Within r2SCAN meta-GGA, Ta2Cr3Mn (R-3m) is found to have a DOS at EF with SOC of 0.83 per eV per atom and a SOC-corrected cohesive energy of 4.75 eV atom⁻¹. Ca3In2Sn (Cmmm) was studied in r2SCAN meta-GGA, where its DOS at EF with SOC equals 0.27 per eV per atom. Within r2SCAN meta-GGA, Ba2CaReO6 (Fm-3m) is found to have a DOS at EF with SOC of 0.31 per eV per atom. Within r2SCAN meta-GGA, Mg8RuSn2 (No. 71) is found to have a DOS at EF with SOC of 0.26 per eV per atom. Within r2SCAN meta-GGA, Ir3Ta2Ti (No. 65) is found to have a DOS at EF with SOC of 0.64 per eV per atom and a SOC-corrected cohesive energy of 7.21 eV atom⁻¹. Within r2SCAN meta-GGA, Ag14AuCu (No. 38) is found to have a DOS at EF with SOC of 0.23 per eV per atom. Within r2SCAN meta-GGA, HfZr2NiPd3As4 (Pm) is found to have a DOS at EF with SOC of 0.10 per eV per atom. CuCoIrO6 (P-1) was studied in r2SCAN+U, where its DOS at EF with SOC equals 0.44 per eV per atom. CuTaZr (No. 129) was studied in r2SCAN meta-GGA, where its DOS at EF with SOC equals 0.89 per eV per atom and its SOC-corrected cohesive energy equals 5.71 eV atom⁻¹. Au4MnZn5 (No. 123) was studied in r2SCAN meta-GGA, where its DOS at EF with SOC equals 0.24 per eV per atom. Within r2SCAN meta-GGA, TaMnSi2 (Immm) is found to have a DOS at EF with SOC of 0.37 per eV per atom and a SOC-corrected cohesive energy of 5.46 eV atom⁻¹. Cd3Na3O8Os (No. 166) was studied in r2SCAN meta-GGA, where its DOS at EF with SOC equals 0.35 per eV per atom. Within r2SCAN meta-GGA, Al5BaNiPt (No. 44) is found to have a DOS at EF with SOC of 0.28 per eV per atom. Ba2InO6Sn (No. 225) was studied in r2SCAN meta-GGA, where its DOS at EF with SOC equals 0.60 per eV per atom. Au12Pd3Pt (No. 123) was studied in r2SCAN meta-GGA, where its DOS at EF with SOC equals 0.37 per eV per atom. Within r2SCAN+rVV10, AsAuGeSn (No. 160) is found to have a DOS at EF with SOC of 0.33 per eV per atom. Within r2SCAN meta-GGA, Hf3Mg2Pt3 (No. 193) is found to have a DOS at EF with SOC of 0.51 per eV per atom and a SOC-corrected cohesive energy of 5.57 eV atom⁻¹. Zr4IrZn (I422) was studied in r2SCAN meta-GGA, where its DOS at EF with SOC equals 0.92 per eV per atom and its SOC-corrected cohesive energy equals 5.48 eV atom⁻¹. Within r2SCAN meta-GGA, Au3CaLa2 (No. 65) is found to have a DOS at EF with SOC of 0.70 per eV per atom. AuSc4TeSe2 (P2/m) was studied in r2SCAN meta-GGA, where its DOS at EF with SOC equals 0.55 per eV per atom. Ga2Ni3Te2 (No. 166) was studied in r2SCAN meta-GGA, where its DOS at EF with SOC equals 0.46 per eV per atom. MnSbSn (No. 70) was studied in r2SCAN meta-GGA, where its DOS at EF with SOC equals 0.57 per eV per atom. Within r2SCAN meta-GGA, Ba5In2Sn (No. 140) is found to have a DOS at EF with SOC of 0.50 per eV per atom. Within r2SCAN+rVV10, Bi4Pd3Sr2 (No. 69) is found to have a DOS at EF with SOC of 0.54 per eV per atom. Within r2SCAN+rVV10, Ba4BrI2Ir (No. 10) is found to have a DOS at EF with SOC of 0.59 per eV per atom. Within r2SCAN meta-GGA, GeIrMg (No. 189) is found to have a DOS at EF with SOC of 0.28 per eV per atom. CrO6SeTl (No. 149) was studied in r2SCAN meta-GGA, where its DOS at EF with SOC equals 0.03 per eV per atom. Within r2SCAN meta-GGA, Ge2PtYZn (No. 119) is found to have a DOS at EF with SOC of 0.20 per eV per atom. Ca3Cu3Pt (No. 12) was studied in r2SCAN meta-GGA, where its DOS at EF with SOC equals 0.33 per eV per atom and its SOC-corrected cohesive energy equals 3.62 eV atom⁻¹. Within r2SCAN meta-GGA, AuGa2Nb (No. 123) is found to have a DOS at EF with SOC of 0.28 per eV per atom. Within r2SCAN meta-GGA, Al5Pt3Sr2 (No. 72) is found to have a DOS at EF with SOC of 0.39 per eV per atom. AuNb14W (No. 65) was studied in r2SCAN meta-GGA, where its DOS at EF with SOC equals 0.91 per eV per atom.